NaTi₂Se₃ in P6₃/mmc by r2SCAN => maximum atomic magnetic moment μ_max 1.02 μ_B, magnetisation μ_0M 0.00 T, magnitude of the spin polarization at the Fermi level 0.00 %, ferromagnetic stabilization energy relative to the lowest competing magnetic order -7 meV per magnetic atom